First-principles data

Compound & Symmetry & Case & Functional & Remark & E_vac − E_VBM [eV] & experimental value \\
\hline
As2In3P & P3m1 & (11-20) facet, film 4.3 angstroms in thickness & GGA-PBE & - & 5.10 & - \\
rhombohedral lithium metaniobate & R3c & (11-20) facet, film 5.1 angstroms in thickness & GGA-PBE & - & 6.31 & - \\
rock-salt AgCl & Fm-3m & (001) surface, 5.4 Å film & r²SCAN & - & 6.01 & AgCl (Fm-3m): ionisation energy = 6 eV (photoemission threshold) \\
ordered Hg0.5Zn0.5Se0.5Te0.5 & P3m1 & (11-20) facet, film 8.5 angstroms in thickness & GGA-PBEsol & - & 5.28 & - \\
ordered Sn0.25Ge0.75Se & - & nanosheet & revTPSS & doubtful & 4.51 & - \\
ordered MoTe0.5S1.5 & - & nanosheet & HSE06@PBE & - & 5.47 & - \\
ordered PtS0.5Se1.5 & P2/m & nanosheet, 2-layer slab & r²SCAN & - & 5.35 & - \\
Ge2S5Sb2 & P-3m1 & nanosheet, 1 monolayer & LDA & - & 5.60 & - \\
BiSbTe3 & R3m & nanosheet, 3-layer slab & r²SCAN+rVV10 & doubtful & 4.73 & - \\
Sr2PH & P3m1 & (11-20) surface, 8.8 Å film & r²SCAN+D3(BJ) & - & 3.34 & - \\
ordered Hf0.5Ti0.5S2 & Cmmm & (010) facet, film 12.6 angstroms in thickness & r²SCAN & - & 6.38 & - \\
tin(II) oxide & Pmn21 & nanosheet, 3-layer slab & r²SCAN+D3(BJ) & - & 5.28 & SnO (P4/nmm): ionisation energy = 4.65 eV (film, p-type, measured in air, photoelectron spectroscopy in air) \\